Simulation summary

Lu3Y7In6 (space group P-62m) / r2SCAN / net spin moment 0.05 μ_B/atom
Zr3Ru2Pd (space group P-3m1), wavelength: 633, thickness: 10 / PBE / lowest plasma energy E_p over electric-field directions 3.87 eV / R at 633 nm 52 % / LSPR quality factor −ε′/ε″ (λ = 633 nm) 0.01 / L* 75 / a* 4 / b* component in CIE L*a*b* color space -2
RbAuP (space group Cmce) / r2SCAN / electronic contribution to the dielectric constant 6.74
Sc2Mo3O12 (space group Pbcn) / r²SCAN, of the electrons alone, at long wavelengths / refraction index 1.783 / birefringence magnitude 0.031
NbS3 (space group Pnma) / r²SCAN+rVV10 / heat of formation -0.94 eV/atom
Be7GeN6 (space group R-3m), window: 100 350 / r2SCAN / strongest IR peak position (100–350 cm⁻¹) 246 cm⁻¹ / maximum IR mode intensity (100–350 cm⁻¹) 1785 km/mol per formula unit / total IR intensity per unit volume between 100 and 350 cm⁻¹ 19.97 km/mol per Å³ / intensity of the strongest IR band in the 100–350 cm⁻¹ region relative to the total IR intensity at all frequencies 11 % / ω_max(Γ) without LO-TO splitting 1009 cm⁻¹
Li₂Si₃B₂O₁₀ (space group C2) / HSE06 / calculated band gap 8.14 eV
K₂Si₄O₉ (space group P6₃/m), temperature: 300, bands: hse06, carriers: holes, doping: 19 / perturbation theory (r²SCAN) / high-frequency dielectric constant used as input to AMSET 2.6
PbFeO₃ (space group I4mm) / r2SCAN / net spin moment 0.00 μ_B/atom
ScHfReC₃ (space group P-6m2) / r2SCAN / volume 11.4 Å³ per atom
LiYCu₂P₂ (space group P-3m1) / r2SCAN / unscreened plasma frequency ω_p from the r²SCAN functional 1.82 eV / r2SCAN square-wire resistivity ρ (w = 8 nm, T = 300 K) 157.1 μΩ cm / phonon-limited resistivity at 77 K from the Ziman formula (r2SCAN) 6.07 μΩ cm / temperature coefficient of the phonon-limited resistivity at 300 K in r2SCAN 0.37 % per K / r2SCAN Drude scattering time τ at 300 K 38.5 fs / ratio of the largest to the smallest principal resistivity calculated with r2SCAN 1.06
Li2AgSi (space group F-43m) / r2SCAN / ρ_calc 4.34 g cm⁻³ / N(E_F) 0.26 per eV per atom
Na₂AgBi (space group P4/mmm) / r²SCAN+rVV10 / spectral width of the transparent region above the lowest plasmon frequency 0.00 eV / width of the photon-energy interval showing hyperbolic behaviour 0.72 eV / metric chroma (C*) 3 / L* 90 / a* -2 / b* component in CIE L*a*b* color space -3
LiBaCd₃P₃ (space group R3m) / r²SCAN+rVV10 / ρ_calc 5.21 g cm⁻³ / decomposition energy (negative if stable) 13 meV atom⁻¹ / atomization energy per atom 2.98 eV/atom
KBiTeS (space group R3m) / DD-RSH-CAM with spin-orbit coupling / calculated band gap 1.30 eV
Zr₂MoC₂P (space group R3m) / r2SCAN / heat of formation -0.85 eV/atom